Calculated properties

formula	symmetry	theory	result
triclinic LaLu7Si8O28	P1	r2SCAN	average bond length from La to its 7 closest atoms 2.422 Å
monoclinic LaGa3Al4O12	Cm	HSE06	average bond length from La to its 7 closest atoms 2.466 Å; average bond length from Ga to its 7 closest atoms 2.285 Å